Calculated properties

| compound | symmetry | theory | strongest infrared line [cm-1] | strongest infrared line's intensity [km/mol] | total infrared intensity [km/mol] | highest polar longitudinal frequency [cm-1] |
|---|---|---|---|---|---|---|
| Sr$_2$CrSbO$_6$ | C2/m | r2SCAN+U and HSE06 | 632 | 1375 | 8761 | 783 |
| RbLuSe$_2$ | R$\bar{3}$m | r2SCAN+rVV10 and r2SCAN | 129 | 548 | 684 | 204 |
| Ba$_2$CaIn$_2$P$_4$ | C2/m | r2SCAN+rVV10 and r2SCAN | 224 | 962 | 4844 | 349 |
| BaAl2Ti2O8 | P-3 | r2SCAN meta-GGA | 747 | 5246 | 10435 | 1100 |
| BaVN$_2$ | Cmce | r2SCAN meta-GGA | 712 | 1762 | 3440 | 840 |
| CaPS4 | P-1 | r2SCAN+rVV10 and r2SCAN | 626 | 405 | 1813 | 651 |
| Bi$_4$FeAl$_7$O$_{18}$ | P2 | r2SCAN+U and HSE06 | 692 | 2901 | 25848 | 952 |
| YBiO$_4$ | C2/c | r2SCAN meta-GGA | 369 | 791 | 4634 | 651 |
| GeO2 | C2 | r2SCAN meta-GGA | 872 | 377 | 1782 | 983 |
| trippkeite copper(II) metaarsenite | - | r2SCAN and HSE06 | 487 | 2365 | 4426 | 777 |
| beta-TeO2 | Pbca | r2SCAN+rVV10 and r2SCAN | 558 | 621 | 3030 | 773 |
| CaIn2P2 | R-3m | r2SCAN+rVV10 and r2SCAN | 264 | 1983 | 3048 | 334 |